DFT results

Formula; Symmetry; Theory; Result; experiment
NiSr2H4; Pnma, no. 62; DD-r2SCANH with spin-orbit coupling; theoretical band gap 2.53 eV; -
In3Au2CuHf3; P-4m2, no. 115; DFT (r2SCAN); magnetic moment 0.00 μB/atom; -
Ni2CoSc2Si5; Ibam, no. 72; DFT (r2SCAN); "maximum local magnetic moment 0.50 Bohr magnetons; μ0M 0.00 T; spin polarization ratio at the Fermi energy (absolute value) 0.0 %; energy advantage of parallel spin alignment over the best alternative arrangement -2.5 meV per magnetic atom"; -
B2O3; Cc, no. 9; DFT (r2SCAN); "calculated density 1.99 g/cm³; E_coh per atom 6.70 eV atom⁻¹"; "B2O3 (amorphous): density 1.8 g/cm³ (ambient conditions); B2O3 (phase not stated): cohesive energy 3145.7 kJ/mol (298 K, standard enthalpy of atomisation)"
Ru3CoYB4; P2_1/m, no. 11; DFT (r2SCAN); formation enthalpy -0.49 eV atom⁻¹; -
Tc2Np; I4_1/amd, no. 141; DFT (r2SCAN); formation enthalpy -0.06 eV atom⁻¹; -
Ga3PtNi2Zr3; P-62m, no. 189; DFT (r2SCAN); compression modulus 158 GPa; -
RaRu2O6; P-31m; DFT (r2SCAN); formation enthalpy -1.64 eV atom⁻¹; -
Nb4O9I2; Imm2; DFT (r2SCAN); formation enthalpy -2.50 eV atom⁻¹; -
NbBe2NaO5; R3m, no. 160; a learned potential, on a structure that the potential relaxed and DFT didn't; "equilibrium volume V0 from ML force field relaxation only (no DFT relaxation) 9.94 Å3/atom; ΔEf with both energy and relaxation from an ML potential instead of DFT -2.788 eV atom⁻¹; MLIP energy above competing phases (MLIP-relaxed structure, no DFT relaxation) 126 meV/atom"; -
Ti2MnZnO6; R3, no. 146; r2SCAN+U; average volume per atom 10.6 Å3/atom; -
AuNaCO3; P6_3/mcm, no. 193; DFT (r2SCAN); "calculated density 3.86 g/cm³; formation energy ΔEcp relative to the most competing phases 46 meV/atom; E_coh per atom 4.70 eV atom⁻¹"; -